Computed values

Compound  Space group  Theory  Remark  Result
orthorhombic La3Zn2Ga  Cmmm  PBEsol+D3(BJ)  doubtful: it includes the strain energy of another functional's geometry  ΔH_f -0.35 eV per atom
tetragonal Sr2CuO2F2  I4/mmm  BLYP  doubtful: it includes the strain energy of another functional's geometry  ΔH_f -2.79 eV per atom
trigonal Mg3Zn3S4Se2  P3m1  DFT (r2SCAN)  -  atomic volume 22.2 Å3/atom
orthorhombic ZrNiGeSi  Pmn2_1  HSE12s  -  electronic density of states near the Fermi level (within about 0.2 eV) 0.203 states/eV per atom